Calculated properties

r²SCAN+rVV10 gives NaInAl₂Te₄ (sodium indium aluminum telluride) (space group I422) a total magnetic moment per atom of 0.00 μB/atom.
r2SCAN predicts that sodium lithium carbonate (NaLiCO₃) (space group P6̄2m) has a total magnetic moment per atom of 0.00 μB/atom.
r2SCAN predicts that 1T-palladium diselenide has a total magnetic moment per atom of 0.00 μB/atom.
r2SCAN gives La₁₅YSi₂₄O₇₂ (space group P1) a total magnetic moment per atom of 0.00 μB/atom.
r²SCAN+rVV10 gives intermetallic KSrBi₂ (space group P4/mmm) a total magnetic moment per atom of 0.00 μB/atom.
r²SCAN+U predicts that NiTiWO₆ (nickel titanium tungsten oxide) (space group P4₂nm) has a total magnetic moment per atom of 0.00 μB/atom.
PBE0 gives Ba₈Sr₂₃TiO₃₂ (barium strontium titanium oxide) (space group Pmmm) (remark: the magnetic order is undecided) a total magnetic moment per atom of 0.03 μB/atom.
r²SCAN+rVV10 gives Na2SiO3 (space group Cmc21) a total magnetic moment per atom of 0.00 μB/atom.
r2SCAN gives Nb2Fe3Co (space group P63/mmc) a total magnetic moment per atom of 1.48 μB/atom.
r2SCAN gives intermetallic Rh₆CuGa₅ (space group Cmmm) a total magnetic moment per atom of 0.00 μB/atom.
r2SCAN predicts that MgH2 (space group Pbca) has a total magnetic moment per atom of 0.00 μB/atom.
r2SCAN gives intermetallic RuCu₂Zn₅ (space group I4/mmm) a total magnetic moment per atom of 0.00 μB/atom.